When cyclo[C(CCH₂)CCHCHCH]* → cyclo[C(CCH)CCHCHCH]* + H* on Ni/Si-terminated NiSi(111) is calculated with harmonic transition-state theory on RPBE//rev-vdW-DF2, the log10 of the forward rate constant in s⁻¹ (200 °C) is 5.3, the log10 of the forward rate constant in s⁻¹ (300 °C) is 6.8, the log10 of the forward rate constant in s⁻¹ (400 °C) is 7.9 and the log10 of the backward rate constant in s⁻¹ (300 °C, per site at unit coverages) is 1.4.
When the gas-phase dissociative electron attachment e⁻ + Ge(tBu)Cl3 → GeCl3 + tBu⁻ is calculated with ωB97M-V//ωB97X-D3(BJ) (remark: not checked against measurements), the thermochemical threshold energy at 0 K is 3.26 eV.
We ran r2SCAN on one F atom captured by the Ta monovacancy in TaN (P6̄m2, hexagonal) (F coordinated by 2 Ta and 4 N, vacancy formation energy included, F from HF releasing H₂, removed Ta referenced to elemental Ta) (remark: not checked against measurements) and found that its solution energy (without zero-point energy) is 3.91 eV and its solution energy (with zero-point energy) is 3.89 eV.
When gaseous CHBr2 (name: dibromomethyl radical) is calculated with ωB97M-V without VV10//ωB97X-D3(BJ), the dipole moment is 0.70 D.
When gaseous CrOBr2⁺ (doublet, cation of: dibromooxochromium) is calculated with ωB97X-D3(BJ), the harmonic wavenumber (mode 1 of 6 in ascending order) is 54 cm-1, the harmonic wavenumber (mode 2 of 6 in ascending order) is 122 cm-1, the harmonic wavenumber (mode 3 of 6 in ascending order) is 231 cm-1, the harmonic wavenumber (mode 4 of 6 in ascending order) is 301 cm-1, the harmonic wavenumber (mode 5 of 6 in ascending order) is 453 cm-1 and the harmonic wavenumber (mode 6 of 6 in ascending order) is 1190 cm-1.
We ran rev-vdW-DF2 on an ordered monolayer of the phosphonic acid C8H19O3P (R-PO(OH)2 → RPO3* + H2, R = octyl) on pristine Cu(111) (remark: not checked against measurements; a small difference, which magnifies errors; at one density or more, includes a rearrangement of the surface) and found that its reaction energy per added molecule (on going from 4.55 to 5.21 per nm², negative if favourable) is 0.3 eV.
When the transfer of CH₃C(CH₂)(CH₃)N from adsorbed Ta(CH₃C(CH₂)(CH₃)N) onto the Al-terminated Al₃Ta(110) surface leaving Ta as an adatom is calculated with r2SCAN+rVV10//rev-vdW-DF2 (remark: the same calculation in rev-vdW-DF2 missed its lab check; the surface itself rearranges), the activation barrier from the adsorbed reactant is 2.25 eV.
When the reaction PCl3 → PCl2* + Cl* (opening one of the surface's Si-Ge bonds) on Si₀.₅Ge₀.₅(100)(2×1) at 1 ML H coverage (one H on each dimer atom) (1.22 nm² periodic slab, gas held at 10 Pa) is calculated with transition-state theory on ωB97M-V//r2SCAN+rVV10 (remark: r2SCAN+rVV10 missed its lab check on sticking probabilities; a lower path may exist; one random arrangement of the alloy; with estimated vibrations), the log10 of the rate constant of the reaction from the adsorbed state in s⁻¹ (250 °C) is -4.0.
We ran ωB97M-V//ωB97X-D3(BJ) on the gas-phase dissociative ionization e⁻ + Ru(EtCp)(CO)2 → Ru(CO)2 + EtCp⁺ + 2 e⁻ (remark: not checked against measurements; a ground state's spin is unsure) and found that its thermochemical threshold energy at 0 K is 12.10 eV.
When the Σ43 (335)[1-10] symmetric tilt grain boundary in fcc Rh is calculated with r2SCAN + Landauer transport (remark: this method missed its lab check; a lower structure may exist), the specific resistance is 0.413 fΩ m², the mean electron reflection probability is 48.4 % and the Landauer conductance per area is 1.172 ×10¹⁵ S/m².
When O on N's site next to a vacancy of Ga in wurtzite GaN (P63mc) (charge 0, spin 1, about Cs symmetry, nucleus: Ga with 4 N at 1.87 to 1.99 Å, 3.3 Å from the atom with the most spin, mean of 2 alike) is calculated with HSE06 (remark: the ground state is unsure; the isotropic part lacks core polarization), the principal ⁶⁹Ga hyperfine value (smallest in size) is -8.71 MHz, the principal ⁶⁹Ga hyperfine value (middle in size) is -9.14 MHz and the principal ⁶⁹Ga hyperfine value (largest in size) is -9.60 MHz.
When the etch step (*NH)2(*O)Si(OH) + H2O(g) → (*NH)(*O)Si(OH)2 + *NH2 (H2O breaking the Si-N back bond) on amorphous Si2N2O with 1.7 NH2, 3.4 OH and 3.4 NH per nm² (at the Si that starts bonded to O at 1.62, O at 1.66, N at 1.70 and N at 1.73 Å, whose 1.73 Å bond breaks, 1.18 nm² cell) is calculated with RPBE//r2SCAN+rVV10 (remark: r2SCAN+rVV10 missed its lab check on barriers; its edge-sharing tetrahedra may be unusually reactive; one patch of a glass that a learned potential made; one site of one small amorphous model; the surface is metastable, as it has a lower form), the activation barrier (from the adsorbed state) is 1.49 eV, the transition-state energy (relative to the separated reactants) is 1.21 eV and the reverse barrier is 1.33 eV.